1. orthorhombic zinc silicon nitride: r2SCAN, without spin-orbit coupling, over all directions electron effective mass 0.35 electron masses